First-principles data

Task: estimate the r²SCAN result for FeNbO4 in C2/m.
Answer: shear elastic modulus 61 GPa and Young's modulus E 163 GPa

Q: What does r2SCAN+rVV10 give for tetragonal Ga2TeSe2 in I4_1md?
A: The shear elastic modulus is 20 GPa and the Young's modulus E is 48 GPa.

Task: estimate the r²SCAN result for NiAs-type titanium monoantimonide in P6_3/mmc.
Answer: shear elastic modulus 48 GPa and Young's modulus E 122 GPa

Q: What does GGA-PBEsol give for orthorhombic YSc2Rh in Pnma?
A: The shear elastic modulus is 20 GPa and the Young's modulus E is 55 GPa.

Task: estimate the r²SCAN result for orthorhombic LiCa3Sb in Cmcm.
Answer: shear elastic modulus 18 GPa and Young's modulus E 44 GPa

Task: estimate the r2SCAN+rVV10 result for La4Cu2O in C2/m.
Answer: shear elastic modulus 21 GPa and Young's modulus E 55 GPa

Task: estimate the r²SCAN result for orthorhombic Ho3IrB7 in Cmcm.
Answer: shear elastic modulus 155 GPa and Young's modulus E 364 GPa

Q: What does r²SCAN give for monoclinic Ca2GaGeN in P2_1/m?
A: The shear elastic modulus is 43 GPa and the Young's modulus E is 104 GPa.

Task: estimate the r²SCAN result for Sr4As2O in I4/mmm.
Answer: shear elastic modulus 36 GPa and Young's modulus E 87 GPa

Q: What does r2SCAN+U+rVV10 give for orthorhombic Na3MoO4 in Pmn2_1?
A: The shear elastic modulus is 18 GPa and the Young's modulus E is 48 GPa.

Q: What does r2SCAN+rVV10 give for monoclinic Ba3Ag2S4 in C2/m?
A: The shear elastic modulus is 24 GPa and the Young's modulus E is 63 GPa.

Q: What does r²SCAN give for ZrMnFe in Amm2?
A: The shear elastic modulus is 76 GPa and the Young's modulus E is 185 GPa.